Pb2Nb2O7 (Cmc21) | HISS (remark: doubtful) | mean electron mass: 1.15 m_e
Ca2Cu4Te3Se (Cm), at 3 GPa | SevenNet-l3i5 (machine-learned potential) (remark: without LO-TO splitting) | top optical phonon: 210 cm-1
SnV3C2Ge2 (Pmm2) | r²SCAN | net moment: 0.4 μB/atom
Co2P2SeS (P2_1) | DFT-LDA (remark: doubtful: it includes the strain energy of another functional's geometry) | energy of formation: -0.6 eV/atom
Ag2Al2Se3S (C2) | GGA-PBEsol | bulk modulus: 55 GPa
Pt8Cu2ZnHg (I4/mmm) | MACE-MPA-0 (machine-learned potential) | elastic constant C44: 67.17 GPa | Poisson's ratio (Hill average): 0.361 | longitudinal speed of sound in a polycrystal: 3.938 km/s | transverse speed of sound in a polycrystal: 1.837 km/s | elastic Debye temperature: 248.4 K
YZr3 (P4/mmm) | GGA-PBEsol | volume: 24 Å³/atom
Ga2AlSb3 (Cmc2_1) | HISS | computed smallest direct gap: 1.243 eV